First-principles data

crystal & space group & system & method & result \\
\hline
TaOSe & P2$_{1}$/c & - & r2SCAN+rVV10 & m$_{e}$* 0.46 mₑ \\
GeTeSe & P1 & - & r2SCAN+rVV10 & C11 91.7 GPa; C12 12.5 GPa; C13 9.1 GPa; C22 68.9 GPa; C23 6.4 GPa; C33 19.7 GPa \\
Rb$_{3}$USb$_{3}$Se$_{8}$ & R$\bar{3}$m & - & HSE06 & computed band gap 1.4 eV \\
Mg-Rh-Sn compound Mg$_{3}$Rh$_{4}$Sn & R$\bar{3}$m & - & r2SCAN & hyperbolic bandwidth 0.00 eV; mean interband ε″ (800–2500 nm) 20 \\
barium tin tantalum oxide (Ba$_{2}$SnTaO$_{6}$) & I4/m & - & r2SCAN & mean atoms-in-molecules (AIM) charge on Ba 1.60 e; mean atoms-in-molecules (AIM) charge on Sn 1.98 e; mean atoms-in-molecules (AIM) charge on Ta 2.94 e; mean atoms-in-molecules (AIM) charge on O -1.35 e \\
Sc-Mg-Pt-Zn compound Sc$_{2}$MgPt$_{4}$Zn & R$\bar{3}$m & - & r2SCAN & L* 81; CIE 1976 a* coordinate 8; b* value 27; C* value in CIELAB color space 28 \\
Y2RuSn2 & C2/m & - & r2SCAN & principal component of the electric field gradient at the ruthenium site 5.94 ×10²¹ V/m²; asymmetry parameter of the electric field gradient at Ru 0.04; magnitude of C$_{Q}$(Ru) 66.0 MHz; highest zero-field quadrupole resonance frequency of the Ru nuclei 19.8 MHz \\
Sc-Co-Pd-In compound Sc$_{5}$Co$_{2}$PdIn$_{2}$ & P4/mbm & - & r2SCAN & per-atom electron population of the occupied Sc(3d) states 1.9; Sc 3d-band center vs. E$_{F}$ (occupied states) -1.87 eV; per-atom electron population of the occupied Co(3d) states 8.0; Co 3d-band center vs. E$_{F}$ (occupied states) -1.82 eV; per-atom electron population of the occupied Pd(4d) states 9.3; Pd 4d-band center vs. E$_{F}$ (occupied states) -3.69 eV \\
Ba₄PdI₄ & No. 12 & - & r2SCAN+rVV10 & Ba–Pd nearest-neighbor distance 2.95 Å; Ba–I nearest-neighbor distance 3.50 Å \\
Ga-Al-Sn compound Ga$_{14}$AlSn & P4/mmm & - & r2SCAN & L* 97; CIE 1976 a* coordinate 0.00; b* value 0.00; C* value in CIELAB color space 0.00 \\
Mo$_{2}$NCl$_{8}$ & P2/c & - & r2SCAN+U+rVV10 & electron effective mass in a direction tilted 3 degrees from the c axis 19 mₑ; electron effective mass along b 29 mₑ \\
Ca-Au-Sn compound Ca$_{6}$Au$_{5}$Sn & Immm & Mössbauer signal from 119Sn nuclei & r2SCAN & δ(Sn) relative to CaSnO$_{3}$ or SnO$_{2}$ 2.07 mm/s; Sn Mössbauer ΔE$_{Q}$ 0.80 mm/s; principal component of the electric field gradient at the tin site -9.45 ×10²¹ V/m²; asymmetry parameter of the electric field gradient at Sn 0.35 \\
VW5Cr4 & P4/mmm & - & r2SCAN & L* 80; CIE 1976 a* coordinate -1; b* value 0.00; C* value in CIELAB color space 1 \\
Sc-Co-Ni compound Sc$_{6}$Co$_{5}$Ni & Cmmm & - & r2SCAN & B$_{0}$ 102 GPa \\
Mg-Zr-Pt compound MgZrPt & Pnma & - & r2SCAN & density of states at the Fermi level 0.54 per eV per atom \\
rubidium calcium copper hydride (RbCaCuH$_{4}$) & P2$_{1}$/m & - & r2SCAN & out-of-plane hole effective mass (⊥ ab) 1.7 mₑ; hole effective mass along [010] 3.0 mₑ; hole eff. mass (a direction) 4.5 mₑ \\